crystal	space group	method	heat of formation [eV atom⁻¹]
In6As5Sb	P3m1	PBEsol	-0.2
ordered Zr$_{0.75}$Ti$_{0.25}$N	I4/mmm	PET-OMAD-S (machine-learned potential)	-1.9